reaction Mo(CH2CHCH2)Cp(CO)2* + H* → MoCp(CO)2* + CH3CHCH2* on Mo(111) | rev-vdW-DF2 (remark: this method missed its lab check; the path may rise further; only an estimate, as no saddle converged) | ΔE‡ from the separately adsorbed reactants 0.91 eV
reaction Ru(acac)* + H* → Ru* + Hacac* on Ru(0001), Hacac: acetylacetone (enol), acac: acetylacetonate | rev-vdW-DF2 (remark: this method missed its lab check) | ΔE‡ from the separately adsorbed reactants 1.75 eV
reaction Ir(C2H4)2(Cp)* + O* → Ir(cyclo[CCHCHCHCH])(C2H4)2* + OH* on Ir(111) | RPBE//rev-vdW-DF2 (remark: a lower path, on which other bonds change too, may exist) | ΔE‡ from the separately adsorbed reactants 0.60 eV
surface reaction CCHCHCHCCHCH2CO* + O* ⟶ CCHCHCHCCCH2CO* + OH* on the Rh(211) slab | RPBE//rev-vdW-DF2 | ΔE‡ from the separately adsorbed reactants 1.49 eV